DFT results

Formula; Symmetry; Case; Theory; Remark; Result; experiment
Cs2PbZn2S4; C2/m; +0.8% biaxial strain in the (001) plane; PET-OMat-S (machine-learned potential); -; "energy relative to the unstrained cell 0.655 meV/atom; mean in-plane stress, positive in tension 0.458 GPa"; -
CaB2S4; I4/m; -; AFQMC; -; cohesive energy 4.731 eV/atom; -
Ta2NbW2Mo4; C2/m; -; DFT-r2SCAN; -; formation energy -0.14 eV/atom; -
Mg3PdAu5Zn3; Imm2; +1.5% uniaxial strain along [100]; DFT-r2SCAN; -; "density of states within about 0.4 eV of the Fermi level 0.251 states/eV per atom; energy relative to the unstrained cell 0.896 meV/atom; uniaxial stress, positive in tension 0.929 GPa"; -
MgPb4S4Se; R3m; -; mBEEF; -; computed smallest direct gap 1.029 eV; -
Ca2NF; Fd-3m; -; PET-MAD-S 1.6 (machine-learned potential); -; volume 15.4 Å³/atom; -
Mn2Hf2CSi2; I4/mmm; -; PET-OMat-S (machine-learned potential); -; volume 13.7 Å³/atom; -
SrZnC2O6; R-3; -; SOGGA; -; volume 11.5 Å³/atom; -
BaIn2B2O7; Cmcm; -; DFT-PBEsol; -; computed band gap 2.75 eV; -
rhombohedral LaAlO3; -; -; RPA@r2SCAN; -; formation energy -3.64 eV/atom; formation enthalpy -1801.6 kJ/mol (perovskite, 298 K)
Ti2Br5F; Amm2; -; rVV10; -; computed band gap 0.00 eV; -
Ta3Ru; P4/mmm; +1.5% biaxial strain in the (001) plane; DFT-r2SCAN; -; "density of states within about 0.2 eV of the Fermi level 0.391 states/eV per atom; mean Fermi velocity 6.012 10⁵ m/s; energy relative to the unstrained cell 9.186 meV/atom; mean in-plane stress, positive in tension 5.936 GPa"; -
SiGe; P-4m2; +1.5% biaxial strain in the (100) plane; Tersoff (force field); -; "energy relative to the unstrained cell 5.461 meV/atom; mean in-plane stress, positive in tension 2.679 GPa"; -
WMo5N3; P3m1; -; DFT-PBEsol; -; "density of states within about 0.2 eV of the Fermi level 0.550 states/eV per atom; shear modulus (Hill average) 114.8 GPa; Young's modulus (Hill average) 309.5 GPa; elastic constant C11 478.9 GPa; elastic constant C12 284.1 GPa; elastic constant C13 243.7 GPa"; -
CSe2; P42/mnm; -; optB86b-vdW; doubtful; hole mass (harmonic mean over directions) 0.975 m_e; -
CaCu2Se2; P-3m1; -; HSE12s; -; "computed smallest direct gap 2.098 eV; hole mass (harmonic mean over directions) 0.343 m_e"; -
V2C; P-3m1; -; DFT-r2SCAN; -; bulk modulus 239 GPa; -
CuFe3PtNi; Pm; -; MACE-MPA-0 (machine-learned potential); -; lowest optical phonon at the zone centre (negative if imaginary) 76.53 cm⁻¹; -
VSTe; P2/m; -; DFT (LDA); -; magnetic moment 0.00 μB/atom; -
Ti2NbVSi4; Pmmm; -3% biaxial strain in the (010) plane; OFR2; -; "density of states within about 0.2 eV of the Fermi level 0.447 states/eV per atom; energy relative to the unstrained cell 31.21 meV/atom; mean in-plane stress, positive in tension -12.65 GPa"; -
InAl4N2Sb3; R3m; -; vdW-DF-cx; -; density of states within about 0.2 eV of the Fermi level 0.210 states/eV per atom; -
GeH3Cl; Cmc21; -; HSE06+D3; -; "lattice constant a 7.234 Å; lattice constant b 5.607 Å; lattice constant c 8.392 Å; density 2.168 g/cm³; mean distance to the nearest neighbour 1.651 Å; shortest distance from Ge to its first shell of neighbours 1.515 Å"; -
Rb2Si2Se5; C2/c; -1.2% biaxial strain in the (001) plane; DFT-r2SCAN; -; "energy relative to the unstrained cell 0.386 meV/atom; mean in-plane stress, positive in tension -0.205 GPa"; -
MnPd2Ga; Fm-3m; -; DFT-PBEsol; -; "density of states within about 0.2 eV of the Fermi level 0.486 states/eV per atom; mean Fermi velocity 6.281 10⁵ m/s; spin polarisation near the Fermi level -19.80 %; largest spin moment on one atom 3.634 μB"; -